crystal, case, functional, remark, area share of the (011) faces [%], area share of the (110) faces [%], area share of the (101) faces [%]
Wulff shape of monoclinic (P21/c) Hf0.5Zr0.5O2, "bare, built from the faces (-101), (-111), (001), (010), (011), (100), (101), (110), (111)", r2SCAN+rVV10, not checked against measurements, 1, 3, 0.0